Calculations on the gas-phase ligand exchange Sb(N(CH3)2)3 + AlCl3 → Sb(N(CH3)2)2Cl + Al(N(CH3)2)Cl2 with ωB97X-D3(BJ) yield a Sb–N bond distance (reacting bond, first reactant) of 2.01 Å, a Mayer bond index for the Sb-N bond that reacts in the first reactant of 0.89, a first reactant's Hirshfeld charge on antimony of 0.45 e, a separation between the Al and Cl atoms of the second reactant's reacting bond of 2.07 Å, a MBO of the reacting Al–Cl bond in reactant 2 of 1.27 and a q(Al) (Hirshfeld, second reactant) of 0.54 e.